DFT results

At the rev-vdW-DF2 level, Ti(NMe2)4 adsorbed on bare W(110) (molecular adsorption, coverage 0.88 nm⁻²) (remark: at best metastable, as a reacted form is lower in r2SCAN+rVV10) shows a minimum N-W distance between adsorbate N and surface W of 2.24 Å.